{"formula": "LaPb2NbO6", "sg": "Amm2", "xc": "MACE-MPA-0+D3(BJ) (machine-learned potential)", "formation enthalpy [eV/atom]": -2.35}
{"formula": "Zn₃CS", "sg": "Pmmm", "xc": "DFT-LDA", "formation enthalpy [eV/atom]": 0.20}
{"formula": "PbGeSiO₆", "sg": "P2", "xc": "DFT (PBE)", "formation enthalpy [eV/atom]": -1.54}
{"formula": "Cd₃S₂Te", "sg": "P3m1", "xc": "SevenNet-0 (machine-learned potential)", "formation enthalpy [eV/atom]": -0.56}
{"formula": "Ag2S", "sg": "Cmcm", "case": "started as Cmcm", "xc": "MACE-MPA-0+D3(BJ) (machine-learned potential)", "remark": "doubtful: it relaxed to a cell whose proportions differ from the given one's by over 8%", "formation enthalpy [eV/atom]": -0.07, "measured": "Ag2S (acanthite, P21/c): formation enthalpy = -32.346 kJ/mol (298.15 K)"}
{"formula": "polar orthorhombic hafnium oxide", "sg": "Pca2₁", "xc": "SCAN", "remark": "doubtful: it includes the strain energy of another functional's geometry", "formation enthalpy [eV/atom]": -3.90, "measured": "HfO2 (monoclinic, P21/c): formation enthalpy = -1144.7 kJ/mol (298 K)"}
{"formula": "InAl", "sg": "Cmmm", "xc": "DFT (PBEsol)", "formation enthalpy [eV/atom]": 0.20}
{"formula": "GeSi₃C₃Sn", "sg": "C2", "xc": "PET-OMAD-S (machine-learned potential)", "formation enthalpy [eV/atom]": 0.24}
{"formula": "Ge₂HfTiO₆", "sg": "Fm3̄m", "xc": "DFT (PBEsol)", "formation enthalpy [eV/atom]": -2.09}
{"formula": "AgHg₂InSe₄", "sg": "Cm", "xc": "MACE-MPA-0 (machine-learned potential)", "formation enthalpy [eV/atom]": -0.31}
{"formula": "Mg2SnSiN4", "sg": "Ama2", "xc": "PET-OMat-S+D3(BJ) (machine-learned potential)", "formation enthalpy [eV/atom]": -0.84}
{"formula": "C49 titanium disilicide", "xc": "PW91", "remark": "doubtful: it includes the strain energy of another functional's geometry", "formation enthalpy [eV/atom]": -0.54, "measured": "TiSi2 (orthorhombic, Fddd): formation enthalpy = -42.9 kcal/mol"}
{"formula": "PtAgCuNi", "sg": "Pmmm", "xc": "SevenNet-l3i5 (machine-learned potential)", "formation enthalpy [eV/atom]": 0.04}
{"formula": "Nb₂Mo₂Ge₃Si₅", "sg": "Amm2", "xc": "MACE-MPA-0 (machine-learned potential)", "formation enthalpy [eV/atom]": -0.36}
{"formula": "ZnAl₂P₂I₂", "sg": "C2", "xc": "r2SCAN meta-GGA", "remark": "doubtful: it includes the strain energy of another functional's geometry", "formation enthalpy [eV/atom]": -0.45}
{"formula": "SnSi2O6", "sg": "C2", "xc": "WC", "formation enthalpy [eV/atom]": -2.19}
{"formula": "ordered Ni₂In₁.₅Al₁.₅", "sg": "P2/m", "xc": "PW91", "remark": "doubtful: it includes the strain energy of another functional's geometry", "formation enthalpy [eV/atom]": -0.34}
{"formula": "Hf₅Al₂C₃", "sg": "R3̄m", "xc": "DFT (PBEsol)", "remark": "doubtful: it includes the strain energy of another functional's geometry", "formation enthalpy [eV/atom]": -0.81}
{"formula": "YGdCuO₄", "sg": "Cmcm", "xc": "MACE-MPA-0 (machine-learned potential)", "formation enthalpy [eV/atom]": -2.80}
{"formula": "ordered MoS₁.₅Se₀.₅", "sg": "P6̄m2", "case": "P-6m2 order with 15% unlike pairs", "xc": "PBE+D3(BJ)", "formation enthalpy [eV/atom]": -0.93}
{"formula": "In₈N₅P₃", "sg": "P3m1", "xc": "PET-OMat-S (machine-learned potential)", "formation enthalpy [eV/atom]": 0.07}
{"formula": "GeBi₂Sb₂Se₇", "sg": "P3m1", "xc": "rev-vdW-DF2", "formation enthalpy [eV/atom]": -0.31}
{"formula": "HgMgSeTe", "sg": "R3m", "xc": "PBE+D3(BJ)", "formation enthalpy [eV/atom]": -0.56}
{"formula": "tin dioxide (SnO₂)", "sg": "P3₂21", "xc": "PBE+D3", "remark": "doubtful: it includes the strain energy of another functional's geometry", "formation enthalpy [eV/atom]": -1.35, "measured": "SnO2 (rutile, P42/mnm): formation enthalpy = -580 kJ/mol, or -2 eV/atom"}
{"formula": "BiSe", "sg": "Fm-3m", "xc": "PET-OMAD-S (machine-learned potential)", "remark": "doubtful: it includes the strain energy of another functional's geometry", "formation enthalpy [eV/atom]": -0.20, "measured": "BiSe (P-3m1): formation enthalpy = -48.1 kJ/mol (298.15 K, direct synthesis calorimetry)"}
{"formula": "In₂GaAlP₄", "sg": "Cm", "xc": "PET-MAD-S 1.6+D3(BJ) (machine-learned potential)", "formation enthalpy [eV/atom]": -0.47}
{"formula": "MgZn₂O₃", "sg": "Cm", "xc": "MACE-MPA-0 (machine-learned potential)", "formation enthalpy [eV/atom]": -1.97}
{"formula": "ordered WSe₀.₇₅Te₁.₂₅", "sg": "P3m1", "xc": "rev-vdW-DF2", "formation enthalpy [eV/atom]": -0.21}
{"formula": "collapsed tetragonal LaFe₂As₂", "xc": "MACE-MPA-0 (machine-learned potential)", "formation enthalpy [eV/atom]": -0.67}
{"formula": "TaMoN₂", "sg": "P6̄m2", "xc": "PET-OMat-S (machine-learned potential)", "formation enthalpy [eV/atom]": -0.63}
{"formula": "In2AlAsSb2", "sg": "P3m1", "xc": "r2SCAN+D3(BJ)", "formation enthalpy [eV/atom]": -0.27}
{"formula": "BaZrSi₂O₇", "sg": "Imma", "xc": "DFT (PBEsol)", "formation enthalpy [eV/atom]": -2.81}